Q: What does r2SCAN+U give for Co3(AsO4)2 (R-3m) (remark: the crystal is unstable)?
A: The O2 release energy is 3.30 eV per molecule.

Task: estimate the r2SCAN+U result for Ni3As2O8 (No. 166) (remark: the crystal is unstable).
Answer: O2 release energy 3.12 eV per molecule

Task: estimate the r2SCAN+U result for CoAcO3 (No. 221) (species: O2, start: crystal) (remark: the crystal is unstable).
Answer: O2 release energy 4.10 eV per molecule

Task: estimate the r2SCAN result for Bi2Ra6O11 (No. 15).
Answer: O2 release energy 3.53 eV per molecule and mass loss as O2 in the first decomposition step 1.6 %

Task: estimate the HSE06 result for pseudowollastonite-type BaGeO3.
Answer: O2 release energy 5.96 eV per molecule and mass loss as O2 in the first decomposition step 6.2 %

Q: What does r2SCAN give for Ru2NaK3O8 (No. 15) (remark: the crystal is unstable)?
A: The O2 release energy is -0.30 eV per molecule.